Simulation summary

We ran r²SCAN+SOC on Se on the Cl site in monoclinic Sr3SiCl2 [C2/m, No. 12] (1/10 substitution) and found that its energy of substitution is -0.09 eV.

When Na2CdSiSe4 [I-42m] is calculated with AM05, the atomic volume is 23.8 Å3/atom.

When orthorhombic Sr2LaMg3Pd6Hg3 [F222, No. 22] is calculated with GGA-PBEsol, the atomic volume is 21.5 Å3/atom.

When the (100) facet of tetragonal Ag2TeI4 [I4/m, No. 87] (t_film = 12.0 Å) is calculated with HSE06 hybrid DFT, the calculated smallest valence-to-conduction band gap at the same k-point is 1.887 eV.

When monoclinic Hf2Ni3Cu4 [C2/m, No. 12] is calculated with HSE06 hybrid DFT, the density of states N(E) averaged over approximately E_F ± 0.4 eV is 0.330 states/eV per atom.

We ran N12 on the (100) facet of orthorhombic Y2Co2Zn [Immm, No. 71] (t_film = 8.1 Å) and found that its work function is 3.02 eV.

We ran GGA-PBEsol on Hf on the W site (site 1 of 2) in trigonal Ta2W2Mo3P7 [P3m1, No. 156] (1/8 substitution) and found that its density of states N(E) averaged over approximately E_F ± 0.4 eV is 0.353 states/eV per atom.

We ran r2SCAN meta-GGA on neutral interstitial In in monoclinic InGa3Al2P6 [C2, No. 5] (calculated in a cell of 36 atoms) and found that its largest host-atom relaxation distance is 2.376 Å.

When the (10-11) surface of Sc4Pt2Ag [R-3m] (3.9 Å film) is calculated with GGA-PBEsol, the density of states N(E) averaged over approximately E_F ± 0.2 eV is 0.947 states/eV per atom.

We ran GGA-PBEsol on a thin (100)-oriented layer of Y2HfGa2 (≈14-Å-thick layer with the outermost Ga substituted by Al, indices in the ordered crystal's lattice basis) and found that its density of states N(E) averaged over approximately E_F ± 0.2 eV is 1.187 states/eV per atom.

We ran PBEsol+DMFT on LaRuFeP2 [I-4m2] and found that its maximum long-time d-shell magnetic moment in the paramagnetic phase is 0.225 μB, its maximum short-time (τ = 0) d-shell moment is 1.702 μB and its quasiparticle mass enhancement is 1.187.

We ran SG4 on the (100) facet of tetragonal IrCu3 [P4/nmm, No. 129] (t_film = 8.0 Å) and found that its density of states N(E) averaged over approximately E_F ± 0.2 eV is 0.635 states/eV per atom.